Simulation summary

Compound & Case & Functional & Remark & Result \\
\hline
P-doped InGaZnO$_{4}$ (R3m, 11.1% of Zn sites substituted, 1.4×10²¹ cm⁻³) & crystalline, Ga and Zn in distinct layers, ordered neutral dopants, lattice constants fixed at pristine r2SCAN values, dopant site symmetry m, SOC neglected & r²SCAN & not checked against measurements; the host is distorted throughout the cell; another form is close in energy, and other methods may prefer it; one dopant per cell can't show mixed charge states & number of free electrons donated by each dopant atom 1 \\
bulk ZnO (P63mc) in which arsenic occupies 2.78% of the zinc positions (impurity density 1.2×10²¹ cm⁻³) & neutral dopants repeated periodically, r2SCAN lattice constants of the undoped host, site symmetry m (C$_{s}$), SOC neglected & HSE06 on r2SCAN geometries & not checked against measurements; another form is close in energy, and other methods may prefer it; one dopant per cell can't show mixed charge states & number of free electrons donated by each dopant atom 1 \\
Al-doped wurtzite CdSe (P6₃mc) with 6.25% of the Cd sites replaced by Al (1.1×10²¹ cm⁻³) & neutral dopants in a periodic supercell, lattice constants fixed at the undoped r2SCAN+rVV10 values, without SOC & HSE06 on r2SCAN geometries & not checked against measurements & number of free electrons donated by each dopant atom 1; theoretical host E$_{g}$ without dopants 1.565 eV \\
Br-doped wurtzite CdS (P6₃mc) with 6.25% of the S sites replaced by Br (1.2×10²¹ cm⁻³) & neutral dopants in a periodic supercell, lattice constants fixed at the undoped r2SCAN+rVV10 values, without SOC & r²SCAN & not checked against measurements & number of free electrons donated by each dopant atom 1 \\
heavily doped AlP (F-43m) with 1.56% substitution of P by S ([S] = 3.8×10²⁰ cm⁻³) & neutral dopants arranged periodically, fixed undoped r2SCAN cell, without spin-orbit interaction & LAK on r2SCAN geometries & not checked against measurements & number of free electrons donated by each dopant atom 1 \\